First-principles data

CsSrBr2Cl (space group Pm) | LAK | V/N 40.5 Å^3/atom